Computed values

Compound & Symmetry & Functional & Remark & Energy relative to the I-4 order with 100% unlike pairs [meV/atom] \\
\hline
LiBGeS$_4$ & #5 & PBEsol+D3(BJ) & doubtful: it includes the strain energy of another functional's geometry & 152.2 \\